r2SCAN + T-matrix and Boltzmann transport predicts that an In<sub>C</sub> center in 4H-SiC in P6<sub>3</sub>mc (4H polytype, hexagonal (h) C site, charge +2, 3 unpaired electrons, no free-carrier scattering, 1e20 defects/cm³) (remark: this method missed its lab check on dopants that give free carriers; the defect's scattering is probably a little low; leaves out scattering by the defect's spin or reorientation) has a mean phonon-defect scattering rate τ⁻¹ at a frequency of 2 THz of 3.8 ns⁻¹, a mean phonon-defect scattering rate τ⁻¹ at a frequency of 3 THz of 860 ns⁻¹, a mean phonon-defect scattering rate τ⁻¹ at a frequency of 4 THz of 51 ns⁻¹, a mean phonon-defect scattering rate τ⁻¹ at a frequency of 6 THz of 44 ns⁻¹, a mean phonon-defect scattering rate τ⁻¹ at a frequency of 8 THz of 140 ns⁻¹ and a mean phonon-defect scattering rate τ⁻¹ at a frequency of 12 THz of 140 ns⁻¹.